Computed values

r2SCAN ΔSCF run on TaN(001)/m-HfO2(001)/TaN(001) stack, Ta atom (bonded to 5 N at 1.97 to 2.53 Å; 2.0 Å from the defect's centre; in the electrode's outer plane) at an O vacancy (2.0 Å into the monoclinic HfO2(001) from the electrode's outer plane) in a stack (remark: atoms' shifts narrowly missed their lab check; one small model of the interface; the stack has a lower, rebuilt form; atoms move off their sites) finished: core-level Ta 4f binding-energy shift (relative to the same atom without the defect) = -0.05 eV